Crystal & Symmetry & Case & Method & E$_{vac}$ − E$_F$ [eV] \\
\hline
rhombohedral Co$_4$Pd & R$\bar{3}$m, #166 & (11$\bar{2}$0) surface, 5.1 Å slab & r2SCAN meta-GGA & 4.5 \\
ScZn2Ga2 & I4/mmm & (100) surface, 5.9 Å film & DFT (PBEsol) & 4.4 \\
BaSr$_2$Zn & - & (110) film, around 8 Å in thickness, indices relative to the ordered structure's axes & HSE06 hybrid DFT & 2.5 \\
AuCa$_4$Pt & - & (101) film, ~12 Å slab cut parallel to the {111} planes of the cubic parent structure & HSEsol+SOC & 2.8 \\
trigonal AuPt$_2$ & P$\bar{3}$m1, #164 & (0001) surface, 7.0 Å slab & WC & 6.3 \\
tetragonal Pd$_2$Ti$_3$ & P4/mmm, #123 & (110) surface, 6.0 Å slab & r2SCAN meta-GGA & 3.9 \\
tetragonal Al$_4$CoGd$_2$Ge$_2$ & I4/mmm, #139 & (101) surface, 8.0 Å slab & HSE06 hybrid DFT & 3.9 \\
tetragonal GaNiZr$_4$ & P4/mcc, #124 & (101) surface, 4.1 Å slab & DFT-LDA & 3.9 \\